| compound | space group | system | functional | effective mass of electrons [m0] |
|---|---|---|---|---|
| monoclinic C6H4Br2O2S | Pc | +1% biaxial strain in the (001) plane | r2SCAN+D3(BJ)-ATM | 0.99 |